Computed values

- amorphous In-Ga-Zn-O (In:Ga:Zn = 1:2:1), O atom (bonded to 1 In, 1 Ga and 1 Zn; 3.37 Å from the defect) at an O vacancy holding one H (charge -1; as H on metal; the missing O was bonded to 1 In, 2 Ga and 1 Zn; nearest metals Ga at 1.6 Å, In at 1.8 Å, Ga at 2.1 Å, Zn at 2.6 Å and Zn at 3.6 Å): r2SCAN (remark: such values missed their lab check; a learned potential made the glass; metals trap two of the electrons, and in HSE06 such forms are almost never as stable as charge +1) ¹⁷O QCC (C_Q) 4.70 MHz, asymmetry η$_{Q}$ of the quadrupole coupling tensor 0.36
- glassy InGaZnO$_{4}$, O atom (bonded to 1 In, 1 Ga and 2 Zn; 3.09 Å from the defect) at an O vacancy (charge 0; the missing O was bonded to 1 In, 1 Ga and 2 Zn; nearest metals Ga at 1.5 Å, Zn at 1.7 Å, In at 2.3 Å, Zn at 2.6 Å and Zn at 3.3 Å): LAK on r2SCAN geometries (remark: such values missed their lab check; a learned potential made the glass) ¹⁷O QCC (C_Q) 2.26 MHz
- amorphous In-Ga-Zn oxide (In:Ga:Zn = 1:3:2), O atom (bonded to 2 Ga and 1 Zn; 3.42 Å from the defect) at an O vacancy (charge +2; the missing O was bonded to 1 In, 1 Ga and 1 Zn; nearest metals In at 2.2 Å, Ga at 2.5 Å, Zn at 2.7 Å, Zn at 3.0 Å and Ga at 3.8 Å): r2SCAN (remark: such values missed their lab check; a learned potential made the glass; includes a lasting rearrangement of the glass) ¹⁷O QCC (C_Q) 3.51 MHz, asymmetry η$_{Q}$ of the quadrupole coupling tensor 0.53
- amorphous In-Ga-Zn-O (In:Ga:Zn = 2:1:2), O atom (bonded to 3 In and 1 Zn at 1.96 to 2.19 Å), non-defective cell, melt-quench realization 2: LAK on r2SCAN geometries (remark: such values missed their lab check; a learned potential made the glass) ¹⁷O QCC (C_Q) 2.50 MHz
- amorphous In-Ga-Zn-O (In:Ga:Zn = 1:1:2), O atom (bonded to 1 Ga and 2 Zn at 1.83 to 1.93 Å), non-defective cell, melt-quench realization 4: r2SCAN with semicore states (remark: such values missed their lab check; a learned potential made the glass) ¹⁷O QCC (C_Q) 5.25 MHz
- In-Ga-O in the amorphous phase (In:Ga at. ratio 3:1), O atom (bonded to 2 In and 2 Ga at 1.90 to 2.19 Å), non-defective cell, melt-quench realization 1: r2SCAN (remark: such values missed their lab check; a learned potential made the glass) ¹⁷O QCC (C_Q) 2.35 MHz, asymmetry η$_{Q}$ of the quadrupole coupling tensor 0.33
- In-Ga-O in the amorphous phase (In:Ga at. ratio 1:1), O atom (bonded to 2 In and 1 Ga at 1.84 to 2.12 Å), non-defective cell, melt-quench realization 3: HSE06 on r2SCAN geometries (remark: such values missed their lab check; a learned potential made the glass) ¹⁷O QCC (C_Q) 4.05 MHz
- amorphous In-Ga oxide (In:Ga = 2:1), O atom (bonded to 2 In and 2 Ga at 1.90 to 2.33 Å), defect-free, quenched sample 2: LAK on r2SCAN geometries (remark: such values missed their lab check; a learned potential made the glass) ¹⁷O QCC (C_Q) 2.08 MHz
- amorphous In-Ga-Zn oxide (In:Ga:Zn = 2:2:1), O atom (bonded to 1 In and 2 Ga at 1.88 to 2.19 Å), defect-free, quenched sample 6: LAK on r2SCAN geometries (remark: such values missed their lab check; a learned potential made the glass) ¹⁷O QCC (C_Q) 3.33 MHz
- amorphous In-Ga-Zn-O (In:Ga:Zn = 3:1:2), O atom (bonded to 2 In and 2 Zn at 1.93 to 2.22 Å), non-defective cell, melt-quench realization 2: HSE06 on r2SCAN geometries (remark: such values missed their lab check; a learned potential made the glass) ¹⁷O QCC (C_Q) 3.61 MHz
- amorphous In-Ga-Zn-O (In:Ga:Zn = 1:1:4), O atom (of a hydroxyl; neighbours Zn at 2.16 Å (which has 5 O), In at 2.20 Å (6 O), In at 2.26 Å (6 O); H at 0.977 Å; 0.98 Å from the defect) at interstitial H (charge +1; as a hydroxyl; nearest metals Zn at 2.5 Å, Zn at 2.5 Å, In at 2.6 Å, Zn at 2.7 Å and In at 2.7 Å): r2SCAN (remark: such values missed their lab check; a learned potential made the glass; includes a lasting rearrangement of the glass) ¹⁷O QCC (C_Q) -5.63 MHz, asymmetry η$_{Q}$ of the quadrupole coupling tensor 0.55
- amorphous In-Ga-Zn-O (In:Ga:Zn = 1:4:1), O atom (bonded to 3 Ga; 2.98 Å from the defect) at an O vacancy (charge +2; the missing O was bonded to 3 Ga; nearest metals Ga at 1.8 Å, Ga at 2.1 Å, Ga at 2.3 Å, In at 2.8 Å and Ga at 3.3 Å): r2SCAN (remark: such values missed their lab check; a learned potential made the glass; includes a lasting rearrangement of the glass) ¹⁷O QCC (C_Q) 6.05 MHz, asymmetry η$_{Q}$ of the quadrupole coupling tensor 0.54
- Ga-Zn-O in the amorphous phase (Ga:Zn at. ratio 1:2), O atom (bonded to 4 Zn at 1.92 to 2.00 Å), non-defective cell, melt-quench realization 2: HSE06 on r2SCAN geometries (remark: such values missed their lab check; a learned potential made the glass) ¹⁷O QCC (C_Q) 2.14 MHz
- amorphous In-Zn oxide (In:Zn = 1:3), O atom (bonded to 1 In and 3 Zn; 3.63 Å from the defect) at an O vacancy (charge +2; the missing O was bonded to 1 In and 4 Zn; nearest metals Zn at 2.0 Å, Zn at 2.0 Å, In at 2.3 Å, Zn at 2.8 Å and Zn at 2.9 Å): r2SCAN (remark: such values missed their lab check; a learned potential made the glass) ¹⁷O QCC (C_Q) 2.93 MHz, asymmetry η$_{Q}$ of the quadrupole coupling tensor 0.35
- amorphous In-Ga-Zn-O (In:Ga:Zn = 4:2:3), O atom (bonded to 2 Ga and 1 Zn at 1.83 to 1.96 Å), non-defective cell, melt-quench realization 2: r2SCAN with semicore states (remark: such values missed their lab check; a learned potential made the glass) ¹⁷O QCC (C_Q) 5.69 MHz
- amorphous In-Ga-Zn-O (In:Ga:Zn = 1:3:6), O atom (bonded to 1 Ga and 3 Zn; 2.84 Å from the defect) at an O vacancy (charge 0; the missing O was bonded to 1 In, 2 Ga and 1 Zn; nearest metals Ga at 1.6 Å, Ga at 1.7 Å, Zn at 1.8 Å, In at 2.8 Å and Ga at 3.2 Å): HSE06 on r2SCAN geometries (remark: such values missed their lab check; a learned potential made the glass) ¹⁷O QCC (C_Q) -2.91 MHz